Simulation summary

According to rev-vdW-DF2, the reaction Zr(CH3NCH2)* → Zr* + CH3NCH2* on Al-terminated D023-ZrAl3(110) has a stretched Zr-N bond length in the TS geometry (bond breaking) of 3.55 Å, a TS imaginary mode frequency with a frozen slab (absolute value) of 65 cm^-1, a net atomic Bader charges summed over the adsorbate in the transition state of -0.80 e and a zero-point energy correction to the forward activation energy of -0.01 eV.